First-principles data

formula & space group & system & method & remark & result \\
\hline
tetragonal Na2 P1 S4 Tl1 (100) & I$\bar{4}$2m, tetragonal & 3.5 Å thick film & r2SCAN+rVV10 & - & computed electronic band gap 2.23 eV \\
rhombohedral La1 Se5 Y4 & R$\bar{3}$m, rhombohedral & - & DFT (PBEsol) & without LO-TO splitting & maximum zone-center phonon frequency (no LO-TO splitting) 209 1/cm \\
orthorhombic Pd3 Se2 & Cmcm, orthorhombic & S-on-Se substitution (8-fold site), 1 out of 12 & hybrid DFT (HSE06) & doubtful: it includes the strain energy of another functional's geometry & substitutional energy 0.42 eV \\
tetragonal Al2 C1 S1 (110) & I$\bar{4}$2d, tetragonal & 10.6 Å thick film & WC & - & computed lowest direct bandgap 1.395 eV \\
YScSe2 & R-3m & - & hybrid DFT (HSE06) & - & density of states N(E) averaged over approximately E$_F$ ± 0.4 eV 0.455 states/eV per atom \\
Sc3PdGa2 & P4/mmm & (101) surface, 12.6 Å film & HISS & - & E$_{vac}$ − E$_F$ 3.50 eV \\
wolframite-type GaTaO4 & P2/c & - & hybrid DFT (HSE06) & - & closest atom–atom distance 1.897 Å \\
Ag2BiInS4 & Pmn21 & Si substituting for In, 1 in 4 & DFT (r2SCAN) & - & unit-cell parameter a 8.884 Å; lattice constant b 6.871 Å; length of lattice vector c 6.626 Å; mean dopant–neighbour distance over the 4 closest atoms 2.135 Å; volume change per atom -1.847 % \\